Computed values

Calculations on an H atom (neighbours Ga at 1.70 Å (which has 4 O), In at 1.83 Å (4 O); nearest O at 2.25 and 2.50 Å) at an O vacancy with one H 2.4 Å away (charge 0; as H on metal; the missing O was bonded to 2 In and 1 Ga; the metals nearest to the vacant site are Ga at 1.7 Å, In at 2.0 Å, In at 2.6 Å, In at 3.1 Å and Ga at 3.5 Å) in a-InGaO (In:Ga = 1:2) with LAK on r2SCAN geometries (remark: a learned potential made the glass; this form is never the stable one in HSE06) yield a spin-up minus spin-down s-electron count in the atomic PAW sphere of 0.006 electrons.
Calculations on thermal atomic layer deposition of NiSi2 on the Si-terminated NiSi2(111) surface from Ni(EtCp)2 followed by Si3H8 (doses: 10 Pa for 2 s then 100 Pa for 10 s, with 5 s purges) with a mean-field microkinetic model on optB88-vdW//rev-vdW-DF2 (worse than guessing on published processes) (remark: this model missed its lab check; growth from the precursor alone may be false; the model has no sink for the precursor's carbon, so any that stays limits growth; no sign that the precursor is stable; saturation is unsure, as dense layers rebuild the surface; a dose's limit may be the assumed depth at some temperatures) yield an atomic layer deposition window, upper temperature (scanned 50–400 °C) of 150 °C.
Calculations on the band of the Si-O stretch of OH bonded to Hf and Si (mixed with the Si-O stretch of OH bonded to Ga and Si; one mode per cell) at the reacting site after the step Ga-O-H* + HfCl4 → Ga-O-HfCl3* + HCl (earlier: GaMe3 binds at O-H and loses Me as CH4, then H2O replaces the grafted group's Me with OH, releasing CH4 (twice)) on (101)-oriented alpha-cristobalite SiO2 with 4.9 Q3 Si-OH surface sites per nm² (cell area 1.6 nm²) with PBEsol (remark: not checked against measurements; another conformer than in r2SCAN+rVV10; the product may have lower forms; rough, from few k-points) yield a per-cell infrared absorption intensity summed over x and y in the surface plane of 24 km/mol.
Calculations on the S_O–S_O complex in monoclinic HfO2 (P2_1/c) (charge +2, on the O site with 3 Hf at 2.04 to 2.14 Å, atom: S with 1 S at 2.07 Å, 4 Hf at 2.42 to 3.21 Å and 2 O at 2.63 to 2.67 Å, part of the defect) with r2SCAN ΔSCF (remark: such values missed their lab check, which had only other elements) yield a ΔEB(S 2p) relative to S_O (q = 0) of 2.66 eV, an initial-state component of the S 2p XPS chemical shift, referenced to sulfur substituting for oxygen in the 0 charge state of 2.78 eV and a final-state relaxation contribution to the S 2p BE shift (reference: S on the O sublattice at charge 0) of -0.12 eV.
Calculations on a free-standing 0.56 nm diameter [111] nanowire of OsSi (Pm-3m) (10 atoms per repeat, as Os5Si5) with PBEsol on rescaled r2SCAN geometries (remark: partly reconstructed from the ideal cut; its moments gain little, and may vanish with more k-points) yield a maximum atomic magnetic moment of 0.43 μ_B, a minimum atomic magnetic moment m_min (negative when opposite to the largest moment) of 0.00 μ_B and a summed site magnetic moments Σm_i per 10-atom cell of 1.04 μ_B.
Calculations on the reaction B-O + H2 → B-H + H-O of one molecule with one B-O bond in borosilicate glass (BSG) with 4 B atoms per 15 Si atoms (Si30B8O72 cell) (mean of representative bonds, n = 3) with r2SCAN+rVV10 (remark: barely checked against measurements; the glass is a bond-switching model; probably about 0.2 eV too low, to judge by coupled cluster on molecules; at some sites the attacked bond doesn't fully break) yield a TS energy (relative to the isolated molecule and bare glass) of 2.05 eV and an E_act with respect to the molecule's most favorable state next to the bond of 1.94 eV.
With PBEsol on HSE06 geometries, we obtain for the N_O–H_i complex in θ-Al2O3 (charge +1, spin 1/2, on the O site with 3 Al at a mean 1.79 Å, about C1 symmetry, nucleus: Al with 5 O at 1.87 to 2.03 Å and 1 N at 1.91 Å, 1.91 Å from the atom with the most spin) (remark: this charge is never the stable one) a ²⁷Al nuclear quadrupole coupling constant (NQCC) of -6.74 MHz and a local spin population from Voronoi analysis of -0.001 electrons.
With DLPNO-CCSD(T)/CBS//B3LYP-D4 plus ωB97M-V/SMD solvation, we obtain for the NH3-assisted hydrolysis of the Si-O bond of Si(OH)3-OH in aqueous solution (explicit solvation by 3 further H2O, 1 mol dm⁻³ etchant, by an associative mechanism) (remark: this method missed its lab check) a Gibbs free energy change from the separated reactants to the product complex at 25 °C of 32.9 kJ/mol.
With B3LYP-D4/C-PCM with no outer waters, we obtain for [Sn(C2H4NO2)2(OH)2] in aqueous solution (distorted octahedral, singlet, ligand bound by 2 amine N and 2 carboxyl O; ligand, in any protonation state: glycinate) a highest harmonic frequency of 3786 cm⁻¹.
With HSE06, we obtain for Pt on Si's site next to S on Si's site in diamond cubic Si (Fd-3m) (charge +1, spin 1/2, about C1 symmetry, nucleus: Pt with 3 Si at 2.33 to 2.35 Å and 1 S at 2.45 Å, part of the defect and with the most spin) a local spin population from Voronoi analysis of 0.246 electrons, a site-projected net spin of s character (PAW sphere) of -0.001 electrons, an integrated p spin density inside the atomic PAW sphere of 0.028 electrons and an integrated d spin density inside the atomic PAW sphere of 0.072 electrons.
Calculations on the reaction CH3CHNH* → CH3CNH* + H* on Pt(111) with harmonic transition-state theory on optB88-vdW//rev-vdW-DF2 (remark: the same calculation in rev-vdW-DF2 missed its lab check on barriers) yield a log10 k_fwd (s⁻¹) at 200 °C of 8.1, a log10 k_fwd (s⁻¹) at 300 °C of 9.1, a log10 k_fwd (s⁻¹) at 400 °C of 9.9, a common logarithm of the rate constant of the back reaction in s⁻¹ per site, at 300 °C and unit coverages of 3.7 and a log10 of the reaction probability per gas-surface collision at 300 °C of 0.0.
Calculations on CH3CH2I* → C2H5* + I* on Ir(111) at a MeCp precoverage of 1.9 nm⁻² (surface cell area 1.61 nm²) with r2SCAN+rVV10//rev-vdW-DF2 (remark: the same calculation in rev-vdW-DF2 missed its lab check on clean surfaces' barriers; the clean surface's cell may differ in width; further bonds break past the saddle) yield a transition-state energy relative to that on the clean surface, both referenced to the gas phase of 0.44 eV.
Calculations on CH2OH* on hfac-precovered Rh(211) (1.7 hfac/nm²) (1.78 nm² cell, hfac: hexafluoroacetylacetonate) with r2SCAN+rVV10//rev-vdW-DF2 (remark: the same calculation in rev-vdW-DF2 missed its lab check on clean surfaces; the layer has a lower arrangement that the search missed; the search may have missed a lower arrangement of the layer; the slab's lower magnetic state isn't used) yield a formation energy relative to CH4(g), H2O(g) and H2(g) of 0.41 eV.
Calculations on the reaction B-N + HBr → B-Br + H-N of one molecule with one B-N bond in amorphous sp²-BN (at a typical 1.48 Å bond making B–N–B angles of 105° and 108°, target B bonded to 3 N, leaving N to 3 B) with rev-vdW-DF2 on r2SCAN+rVV10 geometries (remark: the same calculation in r2SCAN+rVV10 missed its lab check on reaction energies; the glass is a bond-switching model) yield an energy change on reaction, starting from the free gas and the gas-free glass (negative when favoured) of 2.02 eV.
Calculations on the transition state in the aqueous oxidation of the Ge-Ge bond of GeH2(GeH3)-GeH3 (a cluster model of germanium) by HO2⁻ (6 further explicit waters, etchant at 1 mol/L, one-step oxidation; at this point: 2 Ge-O bonds form, Ge-Ge breaks and O-O breaks) with B3LYP-D4/C-PCM yield a r(Ge–Ge_leaving) of 2.589 Å, an unsigned wavenumber of the imaginary mode of 543 cm⁻¹, a Ge-O distance (forming bond) of 2.509 Å and a ∠(incoming group···central atom–leaving group) of 48 degrees.
With one-shot HSE06 on r2SCAN+rVV10 orbitals and geometries, we obtain for an unsupported 6-cation-layer (001) slab cleaved from ferroelectric o-Hf0.5Zr0.5O2 (Pca21) (P ∥ c, Hf/Zr layer-ordered, 1×2 supercell, passivated by 2 OH⁻ on the +P face and 2 H⁺ on the −P face, 2 Dy_Hf + 1 V_O per 53 Å², dopants in the top cation layer of the +P face) (remark: the same calculation in r2SCAN+rVV10 missed its lab check; includes a lasting rearrangement of the host; includes the doped film's leaving its phase with the dopants in the middle; includes a move of the O vacancy to the surface with the dopants in the middle) a ΔE_seg(Dy) relative to the middle of the film, < 0 if favorable of 0.334 eV per Dy.
With rev-vdW-DF2, we obtain for Hf/N-terminated HfN(100) with adsorbed Hf(HCl)(NH)Cl3 (remark: some starts fell apart, so it may be short-lived) an adsorbate Hf–N bond length of 1.99 Å and an adsorbate N–H bond length of 1.02 Å.
With transition-state theory with Eckart tunneling on ωB97M-V//ωB97X-D3(BJ), we obtain for the gas-phase oxidative addition WCp2 + HCl → WHCp2Cl (remark: this method missed its lab check on rates; needs a change of spin, so may be far slower; overstated, as the saddle lies below the reactants; may be far slower at low pressure; strong spin-orbit coupling is left out) a log10 k_HPL (triplet pathway, T = 100 °C, k in cm³/molecule/s) of -11.8, a log10 k_HPL (triplet pathway, T = 200 °C, k in cm³/molecule/s) of -11.9, a log10 k_HPL (triplet pathway, T = 300 °C, k in cm³/molecule/s) of -12.1 and a log10 k_HPL (triplet pathway, T = 400 °C, k in cm³/molecule/s) of -12.1.
Calculations on bismuth interstitial in amorphous La2O3 (charge -1 e, most stable site in each amorphous cell, cell-averaged) with r²SCAN (remark: this method missed its lab check; a learned potential made the glass) yield a NN distance around Bi of 2.40 Å.
Calculations on the gas-phase reaction Al(N(CH3)2)2(Me-amd) → AlH(N(CH3)2)(Me-amd) + CH3NCH2 (Me-amd: N,N'-dimethylacetamidinate) with PBE0-D3(BJ) (remark: the same calculation in ωB97M-V missed its lab check on main-group barriers) yield a S(TS) − S(reactants) at 298 K and 1 bar, single step of -7 J/(mol K).
Calculations on a free-standing (001) film of 8 cation layers cut from tetragonal (P42/nmc) Hf0.5Zr0.5O2 (indexed on a 3.6 × 3.6 × 5.2 Å cell, Hf and Zr in alternate planes, with 2 H2O taken up on each face per 26 Å² cell) with r2SCAN+rVV10 (remark: not checked against measurements; it may have no barrier to the lower form; sensitive to the arrangement of H; only metastable) yield an average bond distance in metal layer 1 counting from the face with the higher vacuum energy of 2.186 Å, an average bond distance in metal layer 2 counting from the face with the higher vacuum energy of 2.142 Å, an average bond distance in metal layer 3 counting from the face with the higher vacuum energy of 2.171 Å, an average bond distance in metal layer 4 counting from the face with the higher vacuum energy of 2.160 Å, an average bond distance in metal layer 5 counting from the face with the higher vacuum energy of 2.156 Å and an average bond distance in metal layer 6 counting from the face with the higher vacuum energy of 2.152 Å.
Calculations on an O atom (bonded to 1 In, 1 Ga and 1 Zn; to 1 In, 1 Ga and 2 Zn without the defect; 2.80 Å from the defect) at interstitial H (charge +1; as a hydroxyl; nearest metals Ga at 2.4 Å, Zn at 2.4 Å, Ga at 2.9 Å, Zn at 3.0 Å and In at 3.3 Å) in a-In–Ga–Zn–O with cation ratio In:Ga:Zn = 2:1:2 with HSE06 on r2SCAN geometries (remark: such values missed their lab check; a learned potential made the glass; the sign means little, as η is near 1) yield a nuclear quadrupole coupling constant C_Q of ¹⁷O of 4.78 MHz.
Calculations on gaseous Cr(CO)4(N2) (name: tetracarbonyl(dinitrogen)chromium) with binary-encounter-Bethe (BEB) theory on G0W0 levels//ωB97X-D3(BJ) (remark: not checked against measurements) yield an electron-impact ionization rate constant (Maxwellian EEDF, Te = 2 eV) of 7.3e-16 m³/s, an electron-impact ionization rate constant (Maxwellian EEDF, Te = 3 eV) of 4.2e-15 m³/s, an electron-impact ionization rate constant (Maxwellian EEDF, Te = 5 eV) of 2.3e-14 m³/s and an electron-impact ionization rate constant (Maxwellian EEDF, Te = 10 eV) of 1.2e-13 m³/s.
Calculations on polar orthorhombic ZrO2 (space group 29) with cation-site Lu at 6.25% and compensating O vacancies on 1.56% of the O sublattice ((111) film, -2% biaxial strain, one Zr30Lu2O63 SQS, lowest-barrier unconstrained switching path found, 32 f.u.) with HSE06 on r2SCAN+rVV10 geometries (remark: not checked against measurements; its saddle is one of uniform reversal) yield a barrier height for polarization switching of 19.8 meV per formula unit.